Computed values

Calculations on substitutional Ta on the Ni site at the Σ3 (112)[1-10] symmetric tilt grain boundary of CsCl-type NiAl (one Ni atom replaced by solute per 0.80 nm² of GB, 1.3 Å from the boundary plane) with r2SCAN meta-GGA (remark: not checked against measurements) yield a segregation energy E_seg (zero: solute substituting in bulk NiAl, negative: bound) of -0.66 eV.
With r2SCAN meta-GGA, we obtain for Ni replacing Al at the coincidence interface of NiAl(110) with O-terminated α-quartz SiO₂(0001) (antisite defect on an Al site 3.4 Å off the interface plane, 1 antisite per 1.74 nm², 15:8 surface-cell ratio, 30° in-plane rotation, SiO₂ under 2.9% and 0.8% strain) (remark: not checked against measurements; an idealized interface, with no sites tried inside the SiO2; the partner has distorted) a segregation energy E_seg (zero: solute substituting in bulk NiAl, negative: bound) of -0.12 eV.